DFT results

| compound | space group | case | functional | remark | result |
|---|---|---|---|---|---|
| hexagonal La2O3 | P-3m1 | C on La's site, net spin 3 μB at charge +4 and 2 μB at charge +3, in a metastable form at charge +3 | DD-r²SCAN | it has rearranged away from the named sites; the same atoms are lower as another defect; the spin is unsure; such values missed their lab check | effective phonon energy (charge +4, along the +4/+3 configuration coordinate) 22 meV; relaxation energy (charge +3, from the geometry of charge +4) 1.20 eV; Huang Rhys factor (charge +3, from the geometry of charge +4) 42; effective phonon energy (charge +3, along the +4/+3 configuration coordinate) 24 meV; emission width at 0 K (electron capture at charge +4) 0.47 eV |
| ZrSiO4 | I41/amd | vacancy of Zr, net spin 2 μB at charge +2 and 1 μB at charge +1 | r²SCAN | the spin is unsure; such values missed their lab check | effective phonon energy (charge +2, along the +2/+1 configuration coordinate) 32 meV; relaxation energy (charge +1, from the geometry of charge +2) 0.75 eV; Huang Rhys factor (charge +1, from the geometry of charge +2) 15; effective phonon energy (charge +1, along the +2/+1 configuration coordinate) 37 meV; emission width at 0 K (electron capture at charge +2) 0.49 eV |